Compound, Space group, Case, Theory, Remark, Formation energy E_f [eV]
ordered ReSe0.5Te1.5, P-1, "neutral interstitial Se (Se_i), pure-element reservoirs, 36-atom supercell", rVV10, -, 1.84
Ir2Ni4In2C, P4/mmm, "neutral vacancy on the C sublattice (V_C), pure-element reservoirs, 36-atom supercell", PET-OMAD-S (machine-learned potential), -, 0.38
Pb4S2SeTe, Pm, "neutral Pb vacancy (next to 1 S, 4 Se and 1 Te), 32-atom cell, from the pure elements", optB88-vdW, -, 2.50
Mg2Pt3Pd8, P-1, "neutral Pt-on-Pd antisite (next to 2 Mg, 8 Pd and 2 Pt), 26-atom cell, from the pure elements", r2SCAN, -, -0.04
Ni2InSn, Pmm2, "neutral vacancy on the Sn sublattice (V_Sn) (site 1 of 3), pure-element reservoirs, 24-atom supercell", PBEsol, -, 2.75
Pt3Cu2Al3, P4mm, "neutral antisite Al on the Cu sublattice (Al_Cu) (next to 8 Al and 4 Pt), pure-element reservoirs, 32-atom supercell", HSE06, doubtful: it includes the strain energy of another functional's geometry, -0.66
Ag3PSe4, P-43n, "neutral vacancy on the P sublattice (V_P), pure-element reservoirs, 32-atom supercell", vdW-DF2, doubtful: it includes the strain energy of another functional's geometry, 1.00
ordered Hf0.5Ti1.5C, P63/mmc, "neutral antisite Ti on the Hf sublattice (Ti_Hf), pure-element reservoirs, 48-atom supercell", PET-OMAD-S (machine-learned potential), -, 0.09
ordered FeTe1.5Se0.5, Pm, "neutral vacancy on the Se sublattice (V_Se), pure-element reservoirs, 24-atom supercell", r2SCAN, -, 3.24
Sn5Se4, P21/c, "neutral interstitial Se (Se_i), Sn-rich limit, 36-atom supercell", PBEsol, -, 1.32
PtNi2Si3, R3m, "neutral Si vacancy (site 1 of 3), 24-atom cell, from the pure elements", HSE06, doubtful: it includes the strain energy of another functional's geometry, 2.40
Hf2Pt2AlSb, Fdd2, "neutral antisite Sb on the Al sublattice (Sb_Al), pure-element reservoirs, 24-atom supercell", GAM, -, 1.25
Ba2Pt3PdGe4, P-4m2, "neutral Pt vacancy (4-fold site), 30-atom cell, from the pure elements", HSE06, doubtful: it includes the strain energy of another functional's geometry, 1.88
YCuAl2, C2/m, "neutral vacancy on the Y sublattice (V_Y) (20-fold site), pure-element reservoirs, 36-atom supercell", PBEsol, -, 3.86
ordered Hf0.25Zr0.75, Pmm2, "neutral interstitial C (C_i), Zr-rich limit, 32-atom supercell", PBEsol, -, -1.78
ordered SnS0.5Se1.5, Pmn21, "neutral antisite Se on the S sublattice (Se_S), pure-element reservoirs, 24-atom supercell", vdW-DF, doubtful: it includes the strain energy of another functional's geometry, 0.35
Ba2AgZn3Sn4, P-4m2, "neutral vacancy on the Sn sublattice (V_Sn) (site 2 of 3), pure-element reservoirs, 30-atom supercell", PBEsol, -, 0.99
cadmium oxide (CdO), P63mc, "neutral interstitial O (O_i), O-rich limit, 32-atom supercell", MACE-MPA-0 (machine-learned potential), -, 1.13
Ga4Al3P2As5, Cm, "neutral antisite As on the Ga sublattice (As_Ga) (site 4 of 4), pure-element reservoirs, 42-atom supercell", r2SCAN+D3(BJ)-ATM, -, 2.52
PtBr2I2, P-1, "neutral antisite I on the Br sublattice (I_Br) (site 1 of 2), pure-element reservoirs, 30-atom supercell", MACE-MPA-0+D3(BJ) (machine-learned potential), -, 0.14
K3TcC4N4O2, P-1, "neutral vacancy on the K sublattice (V_K) (6-fold site), pure-element reservoirs, 28-atom supercell", r2SCAN+D3(BJ), -, 5.67
In4Ga4SSe7, P1, "neutral antisite S on the Se sublattice (S_Se) (site 1 of 7), pure-element reservoirs, 32-atom supercell", LDA, doubtful: it includes the strain energy of another functional's geometry, -0.17
Ti3Ga5, Pmmm, "neutral vacancy on the Ga sublattice (V_Ga) (site 1 of 4), Ga-rich limit, 32-atom supercell", PET-OMAD-S (machine-learned potential), -, 1.07
Ti2PtPdGe2, Pm, "neutral vacancy on the Ge sublattice (V_Ge) (site 7 of 8), pure-element reservoirs, 48-atom supercell", HSE06, doubtful: it includes the strain energy of another functional's geometry, 4.52
Sr3Ga3N5, P-1, "neutral Sr vacancy (site 3 of 3), 44-atom cell, from the pure elements", PBEsol, doubtful, 4.99
Pb5Sn3Te8, Cmmm, "neutral vacancy on the Pb sublattice (V_Pb) (site 1 of 3), pure-element reservoirs, 32-atom supercell", r2SCAN+SOC, doubtful: it includes the strain energy of another functional's geometry, 1.60
Mg6NiO8, Fm-3m, "neutral vacancy on the Mg sublattice (V_Mg), pure-element reservoirs, 30-atom supercell", MS0, doubtful: it includes the strain energy of another functional's geometry, 8.80
InSbCl6, P312, "neutral interstitial Sb (Sb_i), pure-element reservoirs, 24-atom supercell", mBEEF, doubtful: it includes the strain energy of another functional's geometry, 2.33
MnSe2O5, C2/c, "neutral interstitial Se (Se_i), pure-element reservoirs, 32-atom supercell", optPBE-vdW, doubtful: it includes the strain energy of another functional's geometry, 2.79
Nb2Al, I4/mcm, "neutral Nb vacancy, 24-atom cell, Nb-rich", PBEsol, -, 3.01
Mg2SiTe4, I-42m, "neutral vacancy on the Si sublattice (V_Si), pure-element reservoirs, 56-atom supercell", LAK, doubtful: it includes the strain energy of another functional's geometry, 3.00
RbCaCl3, R3c, "neutral Rb-on-Ca antisite, 40-atom cell, from the pure elements", PBEsol, -, 5.00